DFT results

Crystal; Symmetry; Method; Result
PbZnSiO4; Pna21; DFT (r2SCAN); "density-of-states mass of conduction electrons 1.8 m₀; effective DOS N_c (T = 300 K) 6.1e+19 cm⁻³; energy offset of the second conduction band from the first 0.00 eV; effective mass (holes) 4.8 m₀; valence band DOS mass 5.3 m₀; VB effective density of states at 300 K 3.1e+20 cm⁻³"
C4H16As2N2O8; P21/c; r²SCAN+rVV10; "density-of-states mass of conduction electrons 0.75 m₀; effective DOS N_c (T = 300 K) 1.6e+19 cm⁻³; energy offset of the second conduction band from the first 0.61 eV; effective mass (holes) 20 m₀; valence band DOS mass 16 m₀; VB effective density of states at 300 K 1.5e+21 cm⁻³"
(H3O)SO3F; Pnma; r²SCAN+rVV10; "density-of-states mass of conduction electrons 0.57 m₀; effective DOS N_c (T = 300 K) 1.1e+19 cm⁻³; energy offset of the second conduction band from the first 1.60 eV; effective mass (holes) 6.6 m₀; valence band DOS mass 9.5 m₀; VB effective density of states at 300 K 7.3e+20 cm⁻³"
K2FeF4; I4/mmm; r²SCAN+U; "density-of-states mass of conduction electrons 0.56 m₀; effective DOS N_c (T = 300 K) 1e+19 cm⁻³; gap to the next-higher conduction band in the same spin channel 0.50 eV; valence band DOS mass 24 m₀; VB effective density of states at 300 K 2.9e+21 cm⁻³; splitting between the top valence band and the next same-spin band 1.84 eV"
K2NaUTe4; P2/m; r²SCAN+rVV10; "density-of-states mass of conduction electrons 5.7 m₀; effective DOS N_c (T = 300 K) 3.4e+20 cm⁻³; gap to the next-higher conduction band in the same spin channel 0.06 eV; effective mass (holes) 3.0 m₀; valence band DOS mass 4.2 m₀; VB effective density of states at 300 K 2.2e+20 cm⁻³"
Cs4PaU3O12; Im-3m; r²SCAN+U; "density-of-states mass of conduction electrons 4.6 m₀; effective DOS N_c (T = 300 K) 2.5e+20 cm⁻³; gap to the next-higher conduction band in the same spin channel 0.00 eV; valence band DOS mass 41 m₀; VB effective density of states at 300 K 6.6e+21 cm⁻³; splitting between the top valence band and the next same-spin band 0.00 eV"
C22H24Cd2N10O12S2; P-1; r²SCAN+rVV10; "density-of-states mass of conduction electrons 18 m₀; effective DOS N_c (T = 300 K) 1.9e+21 cm⁻³; energy offset of the second conduction band from the first 0.36 eV; effective mass (holes) 39 m₀; valence band DOS mass 13 m₀; VB effective density of states at 300 K 1.2e+21 cm⁻³"
Co2SbBr8; C2/m; r²SCAN+U+rVV10; "density-of-states mass of conduction electrons 4.4 m₀; effective DOS N_c (T = 300 K) 2.3e+20 cm⁻³; gap to the next-higher conduction band in the same spin channel 1.84 eV; effective mass (holes) 5.0 m₀; valence band DOS mass 5.9 m₀; VB effective density of states at 300 K 3.6e+20 cm⁻³"
KSrTaS4; P21/m; r²SCAN+rVV10; "density-of-states mass of conduction electrons 1.6 m₀; effective DOS N_c (T = 300 K) 5.2e+19 cm⁻³; energy offset of the second conduction band from the first 0.30 eV; effective mass (holes) 1.3 m₀; valence band DOS mass 3.9 m₀; VB effective density of states at 300 K 1.9e+20 cm⁻³"
SmMoO4F; P21/c; DFT (r2SCAN); "density-of-states mass of conduction electrons 5.8 m₀; effective DOS N_c (T = 300 K) 3.5e+20 cm⁻³; energy offset of the second conduction band from the first 0.00 eV; effective mass (holes) 4.3 m₀; valence band DOS mass 5.3 m₀; VB effective density of states at 300 K 3.1e+20 cm⁻³"
CaMg5Se6; C2/m; DFT (r2SCAN); "density-of-states mass of conduction electrons 0.61 m₀; effective DOS N_c (T = 300 K) 1.2e+19 cm⁻³; energy offset of the second conduction band from the first 0.81 eV; effective mass (holes) 0.94 m₀; valence band DOS mass 1.8 m₀; VB effective density of states at 300 K 6e+19 cm⁻³"
Cs8OCl3F3; R-3m; r²SCAN+rVV10; "density-of-states mass of conduction electrons 0.53 m₀; effective DOS N_c (T = 300 K) 9.6e+18 cm⁻³; energy offset of the second conduction band from the first 1.01 eV; effective mass (holes) 25 m₀; valence band DOS mass 25 m₀; VB effective density of states at 300 K 3.1e+21 cm⁻³"